Simulation summary

| compound | space group | system | experiment | theory | remark | result |
|---|---|---|---|---|---|---|
| ordered Mg0.75Zn0.25O(010) | C2/m | film thickness 6.0 Å | - | HSE06 hybrid DFT | - | IP 5.81 eV |
| WZ AlAs | - | neutral As on the Al site (As_Al), 36 atoms per supercell | undoped AlAs (zinc blende, F-43m): band gap = 2.15 eV (300 K, indirect) | GGA-PBE | - | calculated largest spacing between adjacent energy levels near the Fermi level 0.763 eV; calculated energy separation between the highest filled and lowest empty states 0.763 eV |
| ordered AlAs0.5Sb0.5 | Cm | - | - | r2SCAN meta-GGA | - | calculated VBM–CBM gap 1.05 eV |
| TiGeSi(100) | C2/c | film thickness 6.4 Å | - | SevenNet-0 (machine-learned potential) | - | surface energy γ 1.16 J m⁻² |
| intermetallic NbCu(11-20) | P6_3/mmc | film thickness 4.0 Å | - | GGA-PBE | doubtful: it includes the strain energy of another functional's geometry | surface energy γ 1.23 J m⁻² |
| AlCu | Pmmn | (001) surface, 15.5 Å film | - | PBE+D3(BJ) | - | workfunction 4.19 eV |
| B2NP | P3m1 | - | - | GGA-PBE | - | lattice parameter along the a axis 2.897 Å; lattice parameter c 4.871 Å |
| magnesium cadmium oxide (Mg2CdO3) | I4/mmm | (110) surface, film thickness 6.7 Å | - | PBE0@PBE | - | IP 6.11 eV |
| cubic ZrN(110) | - | film thickness 4.8 Å | ZrN (Fm-3m): work function = 3.9 eV | r2SCAN meta-GGA | - | workfunction 3.04 eV |
| ordered Hf0.5Zr0.5O2 | I-4m2 | Y replacing Zr (Y_Zr), Y doping level: 20% | - | r²SCAN+rVV10 | - | calculated energy separation between the highest filled and lowest empty states 0.000 eV |
| β-Sn3N4 | P63/m | (0001) surface, 3.4 Å film | - | DFT-LDA | doubtful: it includes the strain energy of another functional's geometry | surface energy γ 1.01 J m⁻² |
| AuBiAsCl | R3m | two-dimensional crystal, 2L | - | PBE+D3(BJ) | - | energy of cleavage 0.55 J m⁻² |